First-principles data

compound & system & theory & remark & log10 of the rate constant of the reaction from the adsorbed state in s⁻¹ (250 °C) \\
\hline
amorphous Si$_3$N$_4$ film surface with NH$_2$ and NH site densities of 4.3 and 4.3 nm⁻², respectively & reaction N-H* + Mo(MeCp)(CO)2(NO) → N-Mo(CO)2(NO)* + MeCpH (Mo(MeCp)(CO)2(NO) = dicarbonyl(methylcyclopentadienyl)(nitrosyl)molybdenum) at a full inhibitor layer of acetic acid (bound by AcOH + NH2* → C2H3O2* + NH3; 4.3 per nm²), less one molecule per cell,, supercell area 1.16 nm², p$_{gas}$ = 10 Pa & transition-state theory on optB88-vdW//r²SCAN+rVV10 & not checked against measurements; its edge-sharing tetrahedra may be unusually reactive; one patch of a glass that a learned potential made; the slab has a lower form; with estimated vibrations & -8.8 \\
a-Al$_2$O$_3$ with a surface OH coverage of 7.2 per nm² & reaction O-H* + SiH3Cl → O-SiH2Cl* + H2, supercell area 1.11 nm², p$_{gas}$ = 10 Pa & transition-state theory on rev-vdW-DF2//r²SCAN+rVV10 & this method missed its lab check on sticking probabilities; a higher saddle may lie on the way; includes a surface proton's move; one patch of a glass that a learned potential made; other bonds change too; the slab has a lower form; with estimated vibrations & 3.7 \\